Computed values

Cd4TeSe3 (R3m)
functional: r²SCAN+rVV10
average electron effective mass: 0.10 mₑ

N5 Na3 Si3 (P-1)
functional: r2SCAN
average electron effective mass: 0.44 mₑ